Computed values

Calculations on a (10-11) film of Fe3AlGe (about 8 Å thick (on the ordered crystal's own axes), with Ga for the outermost Al) with PBEsol yield a theoretical band gap of 0.0 eV.